Simulation summary

Within DFT-PBEsol, a sheet of AlB2N3 (remark: doubtful: the cell and its end members may not have kept one structure) is found to have an E_mix (reference: BN and AlN sheets of the same type) of 119.7 meV atom⁻¹.
Within DFT-PBEsol, a 2D slab of Al3BN4 (remark: doubtful: the cell and its end members may not have kept one structure) is found to have an E_mix (reference: BN and AlN sheets of the same type) of 192.8 meV atom⁻¹.
A 2D slab of AlB3N4 was studied in PET-OMat-S (machine-learned potential) (remark: doubtful: the cell and its end members may not have kept one structure), where its E_mix (reference: BN and AlN sheets of the same type) equals 245.7 meV atom⁻¹.
A 2D slab of AlBN2 was studied in DFT-PBEsol (remark: doubtful: it includes the strain energy of another functional's geometry), where its E_mix (reference: BN and AlN sheets of the same type) equals 284.8 meV atom⁻¹.